First-principles data

Compound  Symmetry  Case  Theory  Result
Pd5Ni(10-10)  R32  4.0 Å thick layer  r²SCAN  vacuum work function 4.50 eV
Ca3Cu3Zn8  C2/m  -  r²SCAN  lattice parameter a 13.24 Å; b-axis lattice constant 9.120 Å; c 4.271 Å
LaRuGe  P4/nmm  (100) surface, 8.6 Å film  r²SCAN+SOC  density of states N(E) averaged over approximately E_F ± 0.2 eV 0.560 states/eV per atom
Sr2Zn3O5  -  (010) thin film, ca. 8 Å thick, in the ordered crystal's own setting, outermost Zn sites occupied by Mg  r²SCAN  electron affinity χ 2.11 eV
SrRu2IrGa4  R-3m  neutral vacant Ir site, relative to the pure elements, supercell of 32 atoms  SevenNet-0 (machine-learned potential)  E_f 0.74 eV
Cd2SPo  I-42d  Se replacing Po, 1 in every 8 substituted  r²SCAN  lattice parameter a 6.310 Å; c 12.35 Å; average of the 4 shortest interatomic distances from the doping site 2.705 Å; ΔV/V (per-atom volumes) -1.780 %
TaFeCo2As2  Pmc2_1  -  PBEsol+DMFT  largest paramagnetic-state d-shell local moment at long times 2.180 Bohr magnetons; maximum instantaneous local moment of a d shell 2.515 Bohr magnetons
Sc3Pd2Al3Si(10-10)  P-62m  12.2 Å thick layer  BLYP  vacuum work function 3.20 eV